First-principles data

Calculations on a free-standing (010) slab of polar orthorhombic (Pca21) ZrO$_2$ with 6 cation layers (polar axis along c, 3 H$_2$O adsorbed on each surface per 27 Å² cell) with one-shot HSE06 on r2SCAN+rVV10 orbitals and geometries (remark: not checked against measurements; some molecules are loosely bound and turn easily; sensitive to the arrangement of H; the k-mesh can miss a band edge) yield a depth of the bulk conduction band minimum below the mean vacuum level of the two faces of 1.50 eV.
Calculations on a free-standing HfO$_2$ slab (parent phase: monoclinic P21/c, orientation: (010), cation layers: 6) (1 O replaced by NH on each surface per 26 Å² cell) with r2SCAN+rVV10 (remark: not checked against measurements; sensitive to the arrangement of H; the k-mesh can miss a band edge) yield a depth of the bulk conduction band minimum below the mean vacuum level of the two faces of 2.54 eV.
Calculations on a free-standing (111) film of 5 cation layers cut from monoclinic (P21/c) Hf0.5Zr0.5O2 (Hf and Zr in alternate planes, at +1.5% biaxial strain, bare) with r2SCAN+rVV10 (remark: not checked against measurements; the k-mesh can miss a band edge) yield a depth of the bulk conduction band minimum below the mean vacuum level of the two faces of 2.97 eV.
Calculations on a free-standing rutile (P42/mnm) TiO$_2$(100) slab with 3 cation layers (bare surfaces) with r2SCAN+rVV10 (remark: not checked against measurements; the k-mesh can miss a band edge) yield a depth of the bulk conduction band minimum below the mean vacuum level of the two faces of 5.59 eV.